Computed values

According to mBJ, AgFRaS (space group P4/nmm) (+1.5% uniaxial strain along [001]) has a mh* (harmonic average over directions) of 1.221 m0.